Li2PdCl6 in P-1 was studied in r²SCAN+rVV10, where its magnetic moment per atom equals 0.00 μB/atom.
Within r2SCAN, MgZrN2 in P3m1 is found to have a magnetic moment per atom of 0.00 μB/atom.
SrNi3Zn2 in P6/mmm was studied in r2SCAN, where its magnetic moment per atom equals 0.00 μB/atom.
Within r2SCAN, LaN in Cmcm is found to have a magnetic moment per atom of 0.00 μB/atom.
LaYCu4 in Immm was studied in r2SCAN, where its magnetic moment per atom equals 0.00 μB/atom.
NaYF4 in P4/mmm was studied in r2SCAN, where its magnetic moment per atom equals 0.00 μB/atom.
CsK3Se4 in C2 was studied in r²SCAN+rVV10, where its magnetic moment per atom equals 0.00 μB/atom.
Within r2SCAN, Pd4PbBi2P in Imm2 is found to have a magnetic moment per atom of 0.00 μB/atom.